Computed values

- CO2 on clean W(110), non-dissociative adsorption, θ = 0.88 nm⁻²: r²SCAN+rVV10 (remark: at best metastable, as a reacted form is lower in r2SCAN+rVV10) surface distortion energy 0.41 eV, deformation energy of the adsorbate 4.59 eV, adsorbate-slab interaction energy, excluding deformation energies -6.86 eV, E_ads,nl (nonlocal dispersion part of the adsorption energy) -0.29 eV, ΔZPE of adsorption -0.02 eV, harmonic wavenumber of the highest-frequency adsorbate mode 1239 cm-1
- dissociation of adsorbed Rh(cyclo[CCHCHCHCH])(C2H4)2 into Rh(C2H4)2* and cyclo[CCHCHCHCH]* on Rh(211): rev-vdW-DF2 (remark: this method puts whole depositions too far uphill; a pose with a barely broken bond is lower) reaction energy for separately adsorbed reactants and products -0.10 eV
- amorphous HfF4 model, reaction Hf* + 4 F* + pyridine(g) → Hf vacancy + HfF4(py)(g) (py = pyridine) at a top Hf atom (originally bonded to 6 F), in-plane supercell area: 1.39 nm2: rev-vdW-DF2//r²SCAN+rVV10 (remark: not checked against measurements; one site of one small amorphous model) overall reaction energy per atom removed 1.17 eV
- SiH2OC(CH3)(CHC(CH3)(O))* → SiHOC(CH3)(CHC(CH3)(O))* + H* on Mo(321): r²SCAN+rVV10//rev-vdW-DF2 (remark: not checked against measurements) reaction energy for separately adsorbed reactants and products -0.53 eV
- the reaction AlBrCl* → AlCl* + Br* on Al-terminated Al3Ta(110): optB88-vdW//rev-vdW-DF2 (remark: this method puts whole depositions too far uphill) reaction energy for separately adsorbed reactants and products 0.44 eV
- a-InZnO (In:Zn = 1:1), O atom (bonded to 1 In and 2 Zn; 3.56 Å from the defect) at interstitial H (charge -1; as a hydroxyl; nearest metals Zn at 2.4 Å, Zn at 2.4 Å, Zn at 2.5 Å, In at 2.7 Å and In at 3.0 Å): LAK on r²SCAN geometries (remark: such values missed their lab check; a learned potential made the glass; it may ionize in a larger cell; metals trap two of the electrons, and in HSE06 such forms are almost never as stable as charge +1) C_Q(¹⁷O) 3.63 MHz
- gas-phase dissociative ionization e⁻ + AsH(NMe2) → As(NMe2)⁺ + H + 2 e⁻: B2GP-PLYP-D3(BJ)//ωB97X-D3(BJ) (remark: not checked against measurements; spin-contaminated) E_th (thermochemical, 0 K) 9.68 eV
- an O vacancy near the interface of SiO2 on Si0.5Ge0.5(001) strained to Si, 0.7 Å into the amorphous SiO2 from interface 2, at a site bonded to 2 Si: HSE06 (remark: one site in one model) net spin magnetic moment in charge state 0 0.00 Bohr magnetons, shortest Si···Si separation across the vacancy, charge state 0 2.58 Å
- AlN in the flat-layer P6_3/mmc-type hexagonal structure (planarity imposed), with Mg on 16.7% and Ta on 8.33% of cation sites, +2% biaxial strain relative to the wurtzite phase's (0001) plane, one Al36Mg8Ta4N48 SQS cell: r²SCAN+rVV10 (remark: not checked against measurements) lattice constant a 3.243 Å, c lattice parameter 4.335 Å
- orthorhombic HfO2(100) on amorphous SiO2, interstitial O (charge -2; 4.1 Å into the amorphous SiO2 from the interface; nearest its centre are O at 0.0 Å, Si at 1.6 Å and Si at 1.7 Å) in a stack: PBEsol on HSE06 geometries (remark: atoms' shifts narrowly missed their lab check; one small model of the interface; atoms move off their sites) defect-induced initial-state ΔE_B(O 1s) for one atom at a distance of 3.7 Å from the defect center -0.74 eV, defect-induced initial-state ΔE_B(O 1s) for one atom at a distance of 3.8 Å from the defect center -0.55 eV, defect-induced initial-state ΔE_B(Si 2p) for one atom at a distance of 3.8 Å from the defect center -0.68 eV, defect-induced initial-state ΔE_B(Si 2p) for one atom at a distance of 4.0 Å from the defect center -0.40 eV
- C (Fd-3m), S on C's site, charge +2, no free-carrier scattering, 1e20 defects/cm³: r²SCAN + T-matrix and Boltzmann transport (remark: this method missed its lab check on dopants that give free carriers) κ_L reduction at 300 K 59 %, increase in thermal resistivity at 300 K 0.61 m K/kW
- slab model of the tetragonal HfO2 (101) surface (P42/nmc, free-standing, 6 cation layers), indexing cell: 3.6 × 3.6 × 5.2 Å, surfaces: bare, defects per 45 Å² cell: 2 Gd_Hf and 1 V_O, dopant position: outermost cation layer: r²SCAN on r²SCAN+rVV10 geometries (remark: the same calculation in r2SCAN+rVV10 missed its lab check; the doped film is only metastable; the doped film is only metastable with the dopants in the middle) energy change on dopant segregation from the film center (negative if energetically preferred) -0.751 eV per Gd